{"compound": "RbCuCoF6", "space_group": "#9", "method": "DFT-r2SCAN", "ΔH_f [eV/atom]": -2.31}
{"compound": "Cs3AcI6", "space_group": "#148", "method": "DFT-PBE", "calculated density [g/cm^3]": 3.53, "energy relative to competing phases [meV atom⁻¹]": 5, "E_coh [eV/atom]": 2.97}
{"compound": "Ba2Pt", "space_group": "#166", "method": "DFT-r2SCAN", "net magnetic moment μ [μ_B/atom]": 0.00}
{"compound": "AlSeI", "space_group": "#31", "method": "DFT-PBE", "volume [Å^3/atom]": 36.4}